First-principles data

Formula; Symmetry; System; Method; Remark; Surface energy [J/m²]; measured
Ta7Re4B4; Immm; (010) surface; r²SCAN; -; 3.96; -
orthorhombic Cs2RbTa3O6(BO3)2; Amm2; (001) surface plane; r²SCAN; -; 0.64; -
tetragonal ordered Ge0.75Si0.25; I-42d; (211) surface plane; r²SCAN; may be polar; 1.28; -
rhombohedral NdGd3Ge4O14; R-3m; (10-17) surface plane; r²SCAN; may be polar; 1.36; -
orthorhombic Sb2SiO5; Cmc21; (100) surface plane; r2SCAN+rVV10; -; 0.57; -
cubic Sr3LaO4; Pm-3m; (110) surface plane; r²SCAN; -; 0.79; -
rhombohedral CsTa3O8; R-3m; (0001) surface plane; r²SCAN; may be polar; 0.42; -
coesite (SiO2); C2/c; (111) surface plane; r²SCAN; -; 1.94; SiO2 (phase not stated): mean surface energy = 0.2577 J/m² (powder, filler surface in air, sum of dispersion and polar components, gravimetric wetting measurement)